Computed values

| Compound | Space group | Functional | Result |
|---|---|---|---|
| K4HgSb2 | R-3m | r2SCAN meta-GGA | non-SOC r2SCAN band gap 1.29 eV |
| AuOCl | R-3, no. 148 | r²SCAN shifted to the HSE06 gap | static index of refraction (electronic only) 2.34; electronic dielectric constant 5.49; real part of the complex refractive index at 589 nm 2.56; long-wavelength Δn 0.204; double refraction for 589 nm light 0.267; E_onset (direct absorption, α = 1/μm) 2.50 eV |